Computed values

crystal	system	method	remark	result
NH$_2$/NH-terminated amorphous Si$_3$N$_4$ (4.3 NH$_2$/nm², 4.3 NH/nm²)	reaction N-H* + Ru(EtCp)2 → N-Ru(EtCp)* + EtCpH (Ru(EtCp)2 = bis(ethylcyclopentadienyl)ruthenium) at a full inhibitor layer of trichloro(propyl)silane (bound by Si(nPr)Cl3 + H* → SiC3H7Cl2* + HCl; 2.6 per nm²), 1.16 nm² supercell	HSE06-D3(BJ)//r2SCAN+rVV10	not checked against measurements; a higher saddle may lie on the way; its edge-sharing tetrahedra may be unusually reactive; one patch of a glass that a learned potential made; the slab has a lower form	TS energy relative to separated reactants 3.66 eV; activation barrier relative to the adsorbed state 4.56 eV; E$_{TS}$(inhibited) − E$_{TS}$(uninhibited), each at its best site 1.98 eV
amorphous HfO$_2$ with 6.7×10¹⁴ OH/cm²	reaction Hf(NMe2)4 → HfC8H24N4(H)* (in which the surface's O-H bond parts, with what it took from the surface in brackets; Hf(NMe2)4 = tetrakis(dimethylamido)hafnium) at a full inhibitor layer of iodoethane (bound by EtI → C2H5* + I*; 1.7 per nm²), 1.19 nm² supercell	HSE06-D3(BJ)//r2SCAN+rVV10	not checked against measurements; from a constrained structure, not a true saddle; one patch of a glass that a learned potential made; other bonds change too	TS energy relative to separated reactants -1.06 eV; E$_{TS}$(inhibited) − E$_{TS}$(uninhibited), each at its best site 1.41 eV
amorphous SiO$_2$ with 4.1×10¹⁴ OH/cm²	reaction O-[C5H13O2Si]* + Ru(EtCp)2 → O-Ru(EtCp)* + [C5H13O2Si]EtCp (Ru(EtCp)2 = bis(ethylcyclopentadienyl)ruthenium) at a full inhibitor layer of trimethoxy(propyl)silane (bound by Si(nPr)(OMe)3 + H* → SiC5H13O2* + CH4O; 2.8 per nm²), 1.45 nm² supercell	HSE06-D3(BJ)//r2SCAN+rVV10	not checked against measurements; from a constrained structure, not a true saddle; one patch of a glass that a learned potential made; the slab has a lower form	TS energy relative to separated reactants 5.39 eV; activation barrier relative to the adsorbed state 6.04 eV
Ru(0001) (clean surface)	reaction Hf(NEtMe)4 → C12H31HfN4* + H* (by C-H scission; Hf(NEtMe)4 = tetrakis(ethylmethylamido)hafnium) at a full inhibitor layer of butanethiol (bound by BuSH → C4H9S* + ½ H2; 5.7 per nm²), 1.57 nm² supercell	rev-vdW-DF2//r2SCAN+rVV10	not checked against measurements; from a constrained structure, not a true saddle	TS energy relative to separated reactants 5.62 eV; activation barrier relative to the adsorbed state 6.19 eV; E$_{TS}$(inhibited) − E$_{TS}$(uninhibited), each at its best site 8.32 eV
SiOₓ glass (x = 1.75, simulated as Si$_{40}$O$_{70}$)	reaction Si-O + H2O → Si-OH + H-O of one molecule with one Si-O bond, attack at the Si of one SiO4 unit, 1.62 Å bond taken as typical, leaving O shared by 2 Si with a bridging angle of 125°	r2SCAN+rVV10	barely checked against measurements; the glass is a bond-switching model; probably about 0.2 eV too low, to judge by coupled cluster on molecules; the highest of 2 saddles	TS energy (relative to the isolated molecule and bare glass) 1.15 eV; activation energy relative to the molecule's lowest-energy state next to the bond 1.64 eV
amorphous SiO$_2$ with one OH group per six Si atoms (Si$_{36}$O$_{75}$H$_6$ model)	reaction Si-O + HCl → Si-Cl + H-O of one molecule with one Si-O bond, single 1.61 Å bond picked for low TS energy, attacked Si 4-fold coordinated by O, leaving O 2-fold coordinated by Si, bond angle at that O 140°	rev-vdW-DF2 on r2SCAN+rVV10 geometries	barely checked against measurements; the glass is a bond-switching model; probably about 0.2 eV too low, to judge by coupled cluster on molecules; the highest of 2 saddles; a higher saddle may lie on the way	TS energy (relative to the isolated molecule and bare glass) 0.60 eV; activation energy relative to the molecule's lowest-energy state next to the bond 1.03 eV
TiN(100) (clean surface)	reaction [C2H5O]* + Mo(NtBu)2(NMe2)2 → NMe2* + [C2H5O]Mo(NtBu)2(NMe2) (Mo(NtBu)2(NMe2)2 = bis(tert-butylimido)bis(dimethylamido)molybdenum) at a full inhibitor layer of ethanol (bound by EtOH → C2H5O* + ½ H2; 6.7 per nm²), 1.78 nm² supercell	rev-vdW-DF2//r2SCAN+rVV10	not checked against measurements; from a constrained structure, not a true saddle	TS energy relative to separated reactants 4.62 eV; activation barrier relative to the adsorbed state 5.17 eV
bare Mo(110)	reaction Zr(NMe2)4 → Zr(NMe2)3* + NMe2* (Zr(NMe2)4 = tetrakis(dimethylamido)zirconium), 1.12 nm² cell	optB88-vdW//r2SCAN+rVV10	r2SCAN+rVV10 missed its lab check on barriers; a higher saddle may lie on the way	TS energy relative to separated reactants -2.96 eV
Si$_{40}$C$_{44}$H$_{60}$ model of a-SiC:H at 42 at% H	reaction Si-Si + H2O → Si-OH + H-Si of one molecule with one Si-Si bond, Si–Si scission at a site chosen as representative, 2.31 Å bond, target Si bound to 1 H, 2 C and 1 Si, leaving-group Si to 2 C and 2 Si at 103°, 113° and 114° to the cleaved bond	r2SCAN+rVV10	barely checked against measurements; the glass is a bond-switching model; other bonds change too; probably about 0.2 eV too low, to judge by coupled cluster on molecules	TS energy (relative to the isolated molecule and bare glass) 2.33 eV; activation energy relative to the molecule's lowest-energy state next to the bond 2.61 eV
W(110) (clean surface)	reaction Ru(EtCp)2 → Ru(EtCp)* + EtCp* (Ru(EtCp)2 = bis(ethylcyclopentadienyl)ruthenium), 1.13 nm² supercell	r2SCAN+rVV10	this method missed its lab check on barriers; a higher saddle may lie on the way; crowded by its periodic images	TS energy relative to separated reactants -3.41 eV
amorphous Al2O3 with 7.2 OH per nm²	reaction [C6H5O]* + MoO2Cl2 → Cl* + [C6H5O]MoO2Cl at a full inhibitor layer of phenol (bound by phenol + OH* → C6H5O* + H2O; 3.6 per nm²), less one molecule per cell,, 1.11 nm² cell	optB88-vdW//r2SCAN+rVV10	not checked against measurements; one patch of a glass that a learned potential made; the slab has a lower form; the top may be a constrained point on the way into the layer	TS energy relative to separated reactants -0.17 eV
Cu(111) (clean surface)	reaction [C2H5S]* + Hf(NMe2)4 → NMe2* + [C2H5S]Hf(NMe2)3 (Hf(NMe2)4 = tetrakis(dimethylamido)hafnium) at a full inhibitor layer of ethanethiol (bound by EtSH → C2H5S* + ½ H2; 6.1 per nm²), less one molecule per cell,, 1.48 nm² supercell	optB88-vdW//r2SCAN+rVV10	not checked against measurements; from a constrained structure, not a true saddle	TS energy relative to separated reactants 1.10 eV; activation barrier relative to the adsorbed state 2.06 eV
wurtzite CoO(0001) with 5.7 bridging OH per nm² (a model of cobalt's native oxide)	reaction O-H* + Ru(EtCp)2 → O-Ru(EtCp)* + EtCpH (Ru(EtCp)2 = bis(ethylcyclopentadienyl)ruthenium) at a full inhibitor layer of acetylacetone (enol) (bound by Hacac + OH* → C5H7O2* + H2O; 2.8 per nm²), less one molecule per cell,, 1.40 nm² cell	optB88-vdW//r2SCAN+rVV10	not checked against measurements; an unconfirmed saddle; other bonds change too; this method nearly closes the oxide's gap	TS energy relative to separated reactants 1.64 eV; activation barrier relative to the adsorbed state 2.66 eV; E$_{TS}$(inhibited) − E$_{TS}$(uninhibited), each at its best site 1.01 eV
hydrogenated amorphous silicon carbonitride (a-SiCN:H, 39 at.% H, Si$_{36}$N$_{22}$C$_{28}$H$_{54}$ cell)	reaction Si-C + HCl → Si-Cl + H-C of one molecule with one Si-C bond, averaged over 2 representative bonds	r2SCAN on r2SCAN+rVV10 geometries	barely checked against measurements; the glass is a bond-switching model; probably about 0.2 eV too low, to judge by coupled cluster on molecules; many such bonds gave no path; the molecule may have easier ways to react	TS energy (relative to the isolated molecule and bare glass) 2.22 eV; activation energy relative to the molecule's lowest-energy state next to the bond 2.27 eV
amorphous TiSi2O6	reaction Ti-O + H2O → Ti-OH + H-O of one molecule with one Ti-O bond, at one 1.8 Å bond picked as typical, with the attacked Ti bonded to 5 O, and the leaving O to 1 Si and 1 Ti at an angle of 123° to the bond	r2SCAN on r2SCAN+rVV10 geometries	barely checked against measurements; a learned potential made the glass; probably about 0.2 eV too low, to judge by coupled cluster on molecules; the search is unsure in glasses with a metal; the attacked bond doesn't fully break; a higher saddle may lie on the way	TS energy (relative to the isolated molecule and bare glass) 0.67 eV
amorphous TiO$_2$ with 4.1×10¹⁴ OH/cm²	reaction O-H* + MoCl5 → O-MoCl4* + HCl at a full inhibitor layer of bis(dimethylamino)dimethylsilane (bound by SiMe2(NMe2)2 + H* → SiC4H12N* + C2H7N; 2.0 per nm²), less one molecule per cell,, 1.46 nm² supercell	optB88-vdW//r2SCAN+rVV10	not checked against measurements; one patch of a glass that a learned potential made	TS energy relative to separated reactants -0.59 eV; activation barrier relative to the adsorbed state 0.97 eV; E$_{TS}$(inhibited) − E$_{TS}$(uninhibited), each at its best site 0.31 eV; E(adsorbed products) − E(separated reactants) -1.46 eV; reaction energy from the separated reactants to the separated products -1.00 eV
borophosphosilicate glass with three B and two P to 14 Si (modelled as Si28B6P4O75)	reaction P-O + H2 → P-H + H-O of one molecule with one P-O bond, at one 1.57 Å bond picked for a low product, with the attacked P bonded to 4 O, and the leaving O to 1 P and 1 Si at an angle of 163° to the bond	rev-vdW-DF2 on r2SCAN+rVV10 geometries	barely checked against measurements; the glass is a bond-switching model; probably about 0.2 eV too low, to judge by coupled cluster on molecules; the highest of 2 saddles; the H passes by way of another atom; a higher saddle may lie on the way	TS energy (relative to the isolated molecule and bare glass) 2.10 eV; activation energy relative to the molecule's lowest-energy state next to the bond 2.19 eV
amorphous InGaZnO4 with 6.9 OH per nm²	reaction [C4H9S]* + HfCl4 → Cl* + [C4H9S]HfCl3 at a full inhibitor layer of butanethiol (bound by BuSH + OH* → C4H9S* + H2O; 5.2 per nm²), 1.16 nm² cell	optB88-vdW//r2SCAN+rVV10	not checked against measurements; from a constrained structure, not a true saddle; one patch of a glass that a learned potential made; the slab has a lower form	TS energy relative to separated reactants -0.29 eV; activation barrier relative to the adsorbed state 0.22 eV
amorphous-phase HfSiO$_4$	reaction Si-O + H2 → Si-H + H-O of one molecule with one Si-O bond, attack at Si with 4 O nearest neighbors, breaking a typical 1.65 Å bond to O, which has 1 Si and 2 Hf neighbors and bond angles of 95° and 127° with that bond	r2SCAN on r2SCAN+rVV10 geometries	barely checked against measurements; a learned potential made the glass; other bonds change too; probably about 0.2 eV too low, to judge by coupled cluster on molecules; the search is unsure in glasses with a metal; a higher saddle may lie on the way	TS energy (relative to the isolated molecule and bare glass) 2.70 eV; activation energy relative to the molecule's lowest-energy state next to the bond 2.67 eV